First-principles data

sX-LDA gives C<sub>22</sub>H<sub>10</sub>Cl<sub>4</sub>N<sub>2</sub> (P-1) a calculated E<sub>g</sub> of 1.68 eV.

DFT-HSE06 gives Al2Se3 (Pna21) a calculated E<sub>g</sub> of 1.87 eV. Experimentally, Al2Se3 (α) has a band gap of 3.1 eV.

DFT (LDA) gives Hf<sub>2</sub>S<sub>2</sub>Se<sub>8</sub>Sn<sub>3</sub> (P3m1) a calculated E<sub>g</sub> of 0.35 eV.

GW (G0W0@HSE06) gives N<sub>9</sub>Sb (R-3) (at a pressure of 1 GPa) a calculated E<sub>g</sub> of 5.03 eV.

SOGGA11-X predicts that CdHg<sub>4</sub>STe<sub>6</sub>Zn<sub>2</sub> (Cm) has a calculated E<sub>g</sub> of 2.22 eV.

DFT (LDA) gives F<sub>6</sub>GeK<sub>2</sub>Mn (R-3) (spiral order, spins rotating in 120° steps) a calculated E<sub>g</sub> of 1.87 eV.

DFT-HSE06 predicts that Ag<sub>2</sub>BaSn<sub>3</sub> (P6/mmm) has a calculated E<sub>g</sub> of 0.00 eV.

rVV10 gives C3I3Sb3 (R-3c) (at 3 GPa) a calculated E<sub>g</sub> of 0.75 eV.